Simulation summary

- CsI6PbSc [#149]: HSE calculated least direct gap 3.47 eV, calculated band gap with spin-orbit coupling 2.95 eV, calculated least direct gap with spin-orbit coupling 2.95 eV
- CuHfInS4 [#74]: HSE calculated least direct gap 1.30 eV, calculated band gap with spin-orbit coupling 1.29 eV, calculated least direct gap with spin-orbit coupling 1.29 eV
- Mn(HF2)F3 [C2/c]: HSE calculated least direct gap 3.19 eV
- AgF8Li2Si [#65]: HSE calculated least direct gap 3.08 eV
- KP (potassium monophosphide) [#19]: HSE calculated least direct gap 1.81 eV, calculated band gap with spin-orbit coupling 1.81 eV
- 12R-Cs2F6FeNa: HSE calculated least direct gap 5.21 eV
- Br6KLiTc [#163]: HSE calculated least direct gap 2.87 eV
- C15H10BrClO2S [P-1]: HSE calculated least direct gap 4.38 eV, calculated band gap with spin-orbit coupling 4.33 eV